Simulation summary

Within r2SCAN with semicore states, an O atom (bonded to 2 Ga and 1 Zn at 1.83 to 2.01 Å) in reduced-density amorphous InGaZnO4 (ρ = 5.24 g cm⁻³) (non-defective cell, melt-quench realization 7) (remark: such values missed their lab check; a learned potential made the glass) is found to have a quadrupole coupling C_Q of ¹⁷O of 5.07 MHz.